{"formula": "Sc6PtSe5", "sg": "C2/m", "case": "(010) surface, 17.2 Å film", "xc": "PBEsol", "E_vac − EF [eV]": 3.11}
{"formula": "FeIr2Rh", "sg": "I-4m2", "case": "(100) surface, 3.8 Å film", "xc": "PBEsol", "E_vac − EF [eV]": 5.02}
{"formula": "hexagonal Ge1 Ni3 Si1", "sg": "P-6m2", "case": "(11-20) surface plane, 11.4 Å thick", "xc": "r2SCAN", "E_vac − EF [eV]": 4.94}
{"formula": "trigonal F6 Hg2 Nb1", "sg": "P-31m", "case": "(10-10) surface plane, 17.3 Å thick", "xc": "r2SCAN", "remark": "doubtful", "E_vac − EF [eV]": 6.43}
{"formula": "orthorhombic MnCoGe", "case": "(001) surface plane, 14.0 Å thick", "xc": "HSE06", "E_vac − EF [eV]": 4.40}
{"formula": "Hf2 S3 Ta1 Te3", "case": "Bi substitutional on Te (site 2 of 3) in a sheet, on 1 of 9 sublattice sites", "xc": "r2SCAN", "remark": "doubtful", "E_vac − EF [eV]": 4.60}
{"formula": "CaIrO3", "sg": "R-3", "case": "(0001) surface, 14.5 Å film", "xc": "r2SCAN", "E_vac − EF [eV]": 4.78}
{"formula": "WCo2Ni", "case": "(100) film, about 9 Å thick ({110} on the underlying tetragonal axes), with Ir for the outermost Co", "xc": "GAM", "E_vac − EF [eV]": 4.85}